DFT results

Calculations on the surface reaction *HCl → *Cl + *H on the Ru(0001) surface already carrying 6.9 chlorine atoms per nm² (1.02 nm² surface supercell) with r²SCAN+rVV10//rev-vdW-DF2 (remark: not checked against measurements; an adsorbed state may be short-lived) yield a reaction energy with each species adsorbed separately of -0.91 eV. Calculations on tetragonal (P42/nmc) HfO2 co-doped with 6.25 at.% Ba and 12.5 at.% Ta (cation basis) (zero external stress, random alloy modelled by one Hf26Ta4Ba2O64 SQS) with r²SCAN+rVV10 (remark: not checked against measurements; the tetragonal cell is distorted, and is tetragonal only on average) yield an average ion-clamped dielectric constant ε∞ of 4.81. Calculations on the splitting of surface-bound SiCl3I into surface-bound SiCl3 and one iodine adatom on the molybdenum/silicon-terminated (110) face of tetragonal MoSi2 with rev-vdW-DF2 yield a d(Si–I) at the transition state for the bond being cleaved of 2.90 Å, a modulus of the imaginary harmonic frequency of the transition structure on a rigid slab of 32 1/cm, a Bader charge on the adsorbate in the transition state (net) of -0.96 e and a ZPE(TS) − ZPE(reactant state) of -0.01 eV. Calculations on the vapor-phase ligand metathesis of MoI4 with Zn(C2H5)2 giving Mo(C2H5)I3 and Zn(C2H5)I with ωB97X-D3(BJ) yield a newly formed Mo–C bond distance in product 1 of 2.04 Å, a MBO of the newly formed Mo–C bond in product 1 of 1.08, a Hirshfeld charge of Mo in the first product of 0.42 e, a newly formed Zn–I bond distance in product 2 of 2.42 Å, a Mayer bond order of the new Zn-I bond in the second product of 1.10 and a Hirshfeld charge of the zinc atom in the second product of 0.45 e. With r2SCAN, we obtain for the Va_C–F_C complex in 4H-SiC (on two quasi-cubic C lattice sites, total spin moment 1 μB in the +2 charge state and 0 μB in the +1 charge state, a metastable rather than ground state in the +1 charge state) a configuration coordinate displacement ΔQ for the +2/+1 transition of 1.21 amu^½ Å and a maximum ionic displacement between the +2 and +1 charge states of 0.18 Å. Calculations on oxygen adatom on carbon-precovered rhodium (211) (5.6 × 10¹⁴ C atoms/cm²) (1.07 nm² surface supercell) with rev-vdW-DF2 (remark: the surface itself rearranges; the layer has a lower arrangement that the search missed) yield a Bader charge on the adsorbate (net) of -0.78 e, a ΔΦ (after minus before adsorption) of 0.19 eV and an upper end of the adsorbate's harmonic vibrational spectrum of 528 1/cm. Calculations on the reaction NiCp(NO)* → Ni(cyclo[CCHCHCHCH])(NO)* + H* on Ni/Si-terminated NiSi(111) precovered with 4.3 I per nm² (1.16 nm² cell) with harmonic transition-state theory on r²SCAN+rVV10//rev-vdW-DF2 (remark: the same calculation in rev-vdW-DF2 missed its lab check on clean surfaces' barriers; the layer rearranges into a higher form than its reference, and a lower one may exist; the barrier may be too high, as the path starts above the reactants' lowest state; may be too fast, as any rise to the separated fragments isn't counted) yield a log10 k_fwd (s⁻¹) at 200 °C of -8.6, a log10 k_fwd (s⁻¹) at 300 °C of -4.9 and a log10 k_fwd (s⁻¹) at 400 °C of -2.3. With RPBE on r²SCAN geometries, we obtain for Pt solute in hafnium carbide (HfC) (Fm-3m, #225) (Δμi ≤ 0 and vacancy E_f ≥ 0 as the only bounds on the rich limits, no limits from other compounds) (remark: the same calculation in r2SCAN missed its lab check; this route is in doubt) an equilibrium Ea for Hf-vacancy-assisted diffusion from the ground-state site, Hf-rich of 12.46 eV and an equilibrium activation energy Q for diffusion via Hf vacancies in the C-rich limit, measured from its lowest-energy site of 9.87 eV. With r²SCAN+rVV10, we obtain for a C atom (in C2H5; bonded to 3 H and C) of the adsorbed product of the step ZnEt2 → ZnEt* + Et* on clean (110)-oriented InAs surface (coverage 0.64 × 10¹⁴ cm⁻²) (remark: the product may have lower forms) a smallest bond length d(C–H) of 1.09 Å, a d_max(C–H) of 1.10 Å, a C–C bond length of 1.52 Å and a vertical offset Δz from the highest non-H atom of the pre-adsorption surface of 2.2 Å. With r2SCAN, we obtain for one impact of a neutral 50 eV Ar atom on clean β-Si3N4 (0001) surface after reconstruction (75° from the surface normal, b = 1.55 Å from N (0.5 Å below top) and b = 1.64 Å from Si (0.9 Å below top), T_slab = 0 K, at the peak-force instant of the projectile) (remark: not checked against measurements; one trajectory, not a mean) a potential energy U, with U = 0 for the slab at rest and the projectile infinitely far away of 5.07 eV. With r2SCAN, we obtain for an O atom (bonded to 1 Ga and 3 Zn; 3.40 Å from the defect) at an O vacancy holding one H (charge -1; as H on metal; the missing O was bonded to 2 In and 2 Zn; nearest metals In at 2.0 Å, Zn at 2.0 Å, In at 2.1 Å, Zn at 2.3 Å and Ga at 3.4 Å) in amorphous In-Ga-Zn oxide (In:Ga:Zn = 2:1:2) (remark: such values missed their lab check; a learned potential made the glass; it may ionize in a larger cell; metals trap two of the electrons, and in HSE06 such forms are almost never as stable as charge +1) a ¹⁷O QCC (C_Q) of -1.54 MHz and an electric field gradient asymmetry parameter of 0.37. Calculations on freestanding 1T-PtSe2 monolayer with one Si adatom with dielectric-dependent range-separated hybrid r²SCAN yield a most stable charge state for EF at midgap of 0.00 e, an upper end of the range of stable charges of 1 e and a most negative thermodynamically stable charge of -1 e. Calculations on an O atom (bonded to 1 Si at 1.69 Å and 2 Al at 1.85 to 1.94 Å; 4.7 Å from the defect's centre; 0.8 Å into the amorphous Al2O3 from the interface) at an O vacancy (charge +1; spin moment 1 μB; 2.6 Å into the amorphous Al2O3 from the interface) in a stack of a-Al2O3 on a-SiO2 with PBEsol ΔSCF on HSE06 geometries (remark: atoms' shifts narrowly missed their lab check; one small model of the interface; the mean of any spin-split line) yield an EB(O 1s, with defect) − EB(O 1s, same atom without defect) of 2.16 eV. With r²SCAN on HSE06 geometries, we obtain for Cd on In's site next to Cd on In's site in zinc-blende InP (F-43m) (charge -1, spin 1/2, about C2v symmetry, nucleus: In with 4 P at 2.55 to 2.57 Å, 6.4 Å from the atom with the most spin, mean of 2 alike) (remark: probably depends on the cell's size) a net spin within the atom's Voronoi cell of 0.006 electrons. With HSE06, we obtain for a Nb_Ta center in ferroelectric LiTaO3 (Δμi = 0 for all elements, relative to the elemental phases) (remark: a hybrid suits this metal reservoir poorly; not checked against measurements) a defect formation energy E^f for a mid-gap Fermi level of 0.75 eV, a stable charge state q at midgap EF of 0.00 e, a formation energy E_f of the defect with charge +3 for a Fermi level at the top of the valence band of -2.20 eV, a formation energy E_f of the defect with charge 0 for a Fermi level at the top of the valence band of 0.75 eV, a formation energy E_f of the defect with charge -1 for a Fermi level at the top of the valence band of 5.61 eV and a formation energy E_f of the defect with charge -2 for a Fermi level at the top of the valence band of 10.90 eV. With rev-vdW-DF2//r²SCAN+rVV10, we obtain for the reaction Ge2H5* + H* → GeH2* + GeH4(g) (elimination from an adsorbed fragment; the group's GeH3 leaves with the other site's H, and its Ge atom bonds to that site) at the two atoms of one dimer (Si-Ge2H5 and Si-H) on otherwise H-covered Si(001)-2×1 (2.36 nm² cell) (remark: not checked against measurements; a higher saddle may lie on the way; the saddle covers only part of the step) an activation energy Ea of 2.30 eV. Calculations on a Na_Al center in α-Al2O3 (defect charge -1, electron spin 1/2, point symmetry ~C1) with HSE06 yield a spin population summed over all Al atoms of -0.01 electrons, a spin population summed over all Na atoms of 0.01 electrons and a spin population summed over all O atoms of 1.00 electrons. With rev-vdW-DF2//r²SCAN+rVV10, we obtain for the etch step (*O)3Si(CH3) + HF(g) + NH3(g) → (*O)2SiF(CH3) + *OH + NH3(g) (HF breaking the Si-O back bond, with NH3 as the proton's relay) on α-SiO2 (cristobalite) (101) with 4.9 surface Si-CH3 moieties per nm² (1.63 nm² supercell) (remark: not checked against measurements) a ΔE_ads of the co-adsorbed reactant pair (negative if favorable) of -0.97 eV, a ΔE (separated reactants → separated products) of 0.08 eV, a net energy change from separated reactants to separated products at the best site located of -0.42 eV and an energy of the adsorbed products relative to the separated reactants of -0.09 eV. With r2SCAN, we obtain for a Ga atom (bonded to 4 O; 3.55 Å from the defect) at interstitial H (charge +1; as a hydroxyl; nearest metals Ga at 2.3 Å, In at 2.6 Å, Ga at 2.7 Å, In at 2.9 Å and In at 2.9 Å) in amorphous In-Ga oxide (In:Ga = 1:5) (remark: such values missed their lab check; a learned potential made the glass) a C_Q (e²qQ/h) of ⁷¹Ga of 32.9 MHz and an electric field gradient asymmetry parameter of 0.20. With r2SCAN, we obtain for the 12 non-hydroxyl O atoms (those within 4 Å of the defect) at interstitial H (charge +1; as a hydroxyl; nearest metals Ga at 2.3 Å, In at 2.5 Å, Zn at 2.5 Å, In at 2.8 Å and In at 3.4 Å) in amorphous InGaZnO4 (remark: not checked against measurements; a learned potential made the glass; includes a lasting rearrangement of the glass; without the cell's charged background, about 0.2 eV higher per unit of positive charge) a site-averaged initial-state O 1s CLBE shift relative to the same sites without the defect of -0.15 eV. Calculations on the reaction Ta-O + H2S → Ta-SH + H-O of one molecule with one Ta-O bond in amorphous phase of Ta2O5 (at one 1.94 Å Ta–O bond picked for a low product, with the attacked Ta bonded to 6 O, and the leaving O to 2 Ta at 133° to the bond, with the molecule next to it before reaction) with r²SCAN+rVV10 (remark: a learned potential made the glass; other bonds change too) yield a Ta(attacked)–O(leaving) distance of 1.95 Å, a Ta(attacked)–S(molecule) distance of 3.63 Å, a distance of the transferred hydrogen atom from the molecule's sulfur atom of 1.35 Å and an internuclear distance r from the migrating H to the leaving-group O of 3.82 Å. With r²SCAN+rVV10, we obtain for a freestanding (100)-oriented Hf0.5Zr0.5O2 thin film 6 cation layers thick, cut from the ferroelectric orthorhombic Pca2_1 phase (polar c axis, Hf/Zr ordered in alternate planes, 1 × 2 lateral cell, clean slab, 2 substitutional Lu at Hf sites with 1 vacant O site per 51 Å² cell, dopants in the middle of the slab) (remark: not checked against measurements) an average effective coordination number of Lu of 5.9, a mean Lu bond distance of 2.175 Å, a mean Lu Bader charge of 2.09 e, a smallest lutetium–lutetium spacing of 3.72 Å, a d_min(Lu–V_O) of 2.14 Å and a mean change of the bond vectors well away from the dopants of 0.13 Å. With r²SCAN+rVV10, we obtain for the ligand transfer F* + Hacac → acac* + HF, which hands acac to a top Al atom (originally bonded to 5 F) on α-AlF3(11-20) surface (surface unit cell of 1.39 nm²) (remark: not checked against measurements; the product has a lower form) a ΔE_rxn (separated reactants → separated products) of -0.89 eV and a desorption energy of the product molecule of 1.64 eV. Calculations on a vacant Al site close to the coherent, pseudomorphic Al0.5Ga0.5N/GaN(0001) interface (1.0 Å into the Al0.5Ga0.5N from interface 2, the N face, (000-1), of GaN against Al0.5Ga0.5N, at a site bonded to 4 N, Fermi level at the VBM of GaN, against fcc Al) with HSE06 (remark: one site in one model; a hybrid's energy for a metal is a doubtful reference; not checked against measurements) yield a formation energy, charge state 0 of 9.71 eV, a formation energy, charge state -1 of 11.01 eV, a formation energy, charge state -2 of 12.74 eV and a formation energy, charge state -3 of 14.83 eV. Calculations on S on Si's site with added H near the interface of HfO2/SiO2 on Si0.75Ge0.25(001) strained to Si (2.5 Å into the Si0.75Ge0.25 from interface 1, the upper (001) face of Si0.75Ge0.25 against SiO2) with TASK (remark: one site in one model; includes a wider rearrangement of the stack; the same calculation in HSE06 missed its lab check) yield a 0/-1 trap level above the Si0.75Ge0.25 valence band edge of 0.76 eV. Calculations on an Ag_i center in indium aluminum phosphide (InAl3P4) (P-43m, #215) (ordered alloy) with DD-RSH-CAM yield a closest silver–phosphorus distance, charge state +1 of 2.53 Å and a closest silver–phosphorus distance, charge state -1 of 2.44 Å. Calculations on gaseous BMe2(dmp) (name: (3-dimethylaminopropyl)dimethylborane) with B2GP-PLYP-D3(BJ)//ωB97X-D3(BJ) (remark: not checked against measurements) yield an ionization energy without geometry relaxation of 9.05 eV and an adiabatic ionization energy of 7.74 eV. Calculations on the Ir(001)/P4mm-KNbO3(001)/Ir(001) junction in short circuit (16 cation planes, NbO2/KO terminated (bottom/top), fcc Ir electrodes strained to the film, abrupt monodomain model, P pointing toward the top interface, planes counted from the interface P points away from) with r²SCAN+rVV10 (remark: not checked against measurements) yield a polar cation–anion off-centring along the film normal in cation layer 13 of 0.15 Å, a polar cation–anion off-centring along the film normal in cation layer 14 of 0.07 Å, a polar cation–anion off-centring along the film normal in cation layer 15 of 0.18 Å and a polar cation–anion off-centring along the film normal in cation layer 16 of -0.25 Å. With ωB97X-D3(BJ), we obtain for Al(N(CH3)2)3 + F → Al(CH3NCH2)(N(CH3)2)2 + HF in the gas phase a reacting C-H bond length in reactant 1 of 1.11 Å, a Mayer bond order of the first reactant's reacting carbon–hydrogen bond of 0.95, a net charge on the Al atom in reactant 1 by Hirshfeld partitioning of 0.58 e and a net atomic charge on the first reactant's reaction-site C from Hirshfeld population analysis of -0.07 e. Calculations on magnesium at the coincidence-site-lattice interface between copper (111) and tantalum-terminated rock-salt TaN(111) (Γ = 1/0.72 atoms/nm², 13:9 interface supercell, twisted by 13.9°, TaN lattice strained -2.3% and -2.3%) with RPBE (remark: the same calculation in r2SCAN missed its lab check; an idealized interface, with no sites tried inside the TaN; the partner has distorted; the conductor would break within itself first) yield an effect of solute on work of separation, per solute atom, Rice-Wang (positive = cohesion-enhancing, negative = embrittling), TaN-side fracture surface carrying the solute of -0.16 eV. Calculations on an extra Ni atom in hydrogenated amorphous silicon carbide (SiC:H) with 42% H (charge 0, mean over cells' lowest sites) with r2SCAN (remark: the glass is a bond-switching model) yield a total spin moment of the cell of 0.0 μ_B. Calculations on the V(001)/P4mm-KNbO3(001)/V(001) junction in short circuit (17 cation planes thick, ending in KO, bcc V strained to fit the film, started as one domain, polarity named as it started) with r²SCAN+rVV10 (remark: not checked against measurements; the electrode is strained by up to 5.8%; the film split into two opposed domains, so its polarization and field are only means; sensitive to the k-mesh; carriers spilled into the film in r2SCAN+rVV10, so barriers and fields reflect a pinned band edge, not the interface; rough, as the potential in the film isn't linear) yield an electric displacement field at the center of the film of 9.3 μC/cm².